Simulation summary

Compound	Symmetry	Case	Functional	Remark	Calculated electronic band gap [eV]	observed
BaAg2SiO3Se	Cmm2	+2% biaxial strain in the (100) plane	MS-B86bl	-	0.31	-
VTaSiC$_{3}$	P3m1, trigonal	-0.5% [1$\bar{1}$00] uniaxial strain	HSE	-	0.00	-
ordered Sn$_{0.5}$Si$_{0.5}$O$_{2}$	Pmma, orthorhombic	-	GGA-PBEsol	-	2.33	-
Ga8As7Sb	R3	on the lattice of In8As7Sb	r²SCANh	doubtful: the k-points may have missed a band edge, or a crossing of bands	0.44	-
Co4Zn3Sn	I4/mmm	on the lattice of Rh4Zn3Sn	SCAN+rVV10	-	0.00	-
ordered Sn$_{0.5}$Ge$_{0.5}$Se	P2$_{1}$/m, monoclinic	-	rev-vdW-DF2	-	0.49	-
ordered Cs$_{2}$AuAs$_{0.5}$P$_{0.5}$	Amm2, orthorhombic	-	M06	-	2.08	-
ordered Hg$_{0.2}$Mg$_{0.4}$Zn$_{0.4}$Se$_{0.2}$Te$_{0.8}$	Cm, monoclinic	biaxially strained by +2% in the (010) plane	optPBE-vdW	-	0.15	-
BaBiPO$_{6}$	P312, trigonal	-	WC	-	1.46	-
FeSi-type chromium monosilicide	-	under biaxial strain of +3% in the (111) plane, other dimensions fixed	BEEF-vdW	-	0.00	unstrained CrSi (P213): band gap = 0 eV (metallic, no gap)
Ti2TaVGe2	Immm	-	HSE	-	0.00	-
NaICl$_{2}$	P6$_{3}$/mmc, hexagonal	-	HSE12	-	3.01	-
FeMg$_{6}$Ge$_{2}$	P$\bar{6}$2m, hexagonal	biaxially strained by -1.5% in the (11$\bar{2}$0) plane	HSE03	-	0.00	-
Cu$_{2}$HgPbSe$_{2}$Te$_{2}$	C2, monoclinic	-1% [001] uniaxial strain	HSE	-	0.00	-
CdHg$_{2}$S$_{2}$Se	Cmc2$_{1}$, orthorhombic	-	revTPSS	doubtful: the gap is so narrow that the bands may be crossed or inverted	0.06	-
UPTe	P4/nmm	-	HSE	doubtful: it relaxed to a cell whose proportions differ from the given one's by over 8%	0.00	-